DFT results

[r2SCAN+rVV10] triclinic C12H12IN3O (P-1): N 2p PDOS per atom integrated over occupied states = 3.5, occupied N 2p band center relative to the valence band maximum = -5.43 eV, I 5p PDOS per atom integrated over occupied states = 4.9, occupied I 5p band center relative to the valence band maximum = -2.18 eV
[r2SCAN meta-GGA] monoclinic LuKSiS4 (P21): hole mass along the b-axis = 1.2 m_0, hole effective mass at 12° from [10−1] = 2.2 m_0, hole effective mass at 6° from [101] = 8.3 m_0
[r2SCAN shifted to the HSE06 gap] monoclinic yttrium sesquioxide (C2/m): refractive index at 589 nm in a direction 12° from the a axis = 1.95, n(589 nm) at 22° from c = 1.99, RI at 589 nm (along b) = 1.99 [experiment: refractive index 1.97 (B, at 589 nm)]
[r2SCAN shifted to the HSE06 gap] orthorhombic AgCs3Si4 (Pmmn): long-wavelength refractive index = 2.70, electronic part of the relative permittivity (ε_el) = 7.30, refractive index at 589 nm = 3.22, optical birefringence (λ → ∞) = 0.437, optical birefringence at 589 nm = 0.739, direct absorption edge (α = 1 μm⁻¹) = 1.82 eV
[r2SCAN meta-GGA] orthorhombic Zn2PtLaGe (Imm2): abs. cross section per particle volume (small sphere in water, 400–700 nm) = 20 μm²/μm³, abs. cross section per particle volume (small sphere in water, 700–1350 nm) = 6.1 μm²/μm³
[r2SCAN meta-GGA] CoRh3Ir12 (P4/mmm): total magnetic moment per atom = 0.00 μ_B/atom
[r2SCAN+rVV10] orthorhombic MgCuCs2Cl5 (Cmc21): mean atomic volume = 29.2 Å3/atom
[r2SCAN meta-GGA] SrBe2As2 (P-3m1): CBM effective mass = 0.43 m_0